Q: What does r2SCAN+D4 give for ordered W0.5Mo0.5Se2 in Pmma?
A: The magnetic moment per atom is 0.00 Bohr magnetons per atom.